Task: estimate the HSE06-D3(BJ)//r²SCAN+rVV10 result for the reaction O-Zr(NMe2)2(OH)* + H2O → O-Zr(NMe2)(OH)2* + HNMe2 (co-reactant's ligand exchange; following O-H* + Zr(NMe2)4 → O-Zr(NMe2)3* + HNMe2 and then O-Zr(NMe2)3* + H2O → O-Zr(NMe2)2(OH)* + HNMe2; the grafted Zr is bonded to one O and one OH of the surface) on SiO2(101) (α-cristobalite, 4.9 single silanols/nm²) (1.63 nm² cell) (remark: not checked against measurements).
Answer: E_ads before reaction (negative = bound) -0.70 eV, reaction energy after byproduct desorption, relative to the separated reactants -0.37 eV, overall reaction energy at the most favourable site found (isolated reactants → isolated products) -0.65 eV, pre-desorption reaction energy E_rxn (vs. separated reactants) -1.22 eV and ΔE_des (gaseous product) 0.85 eV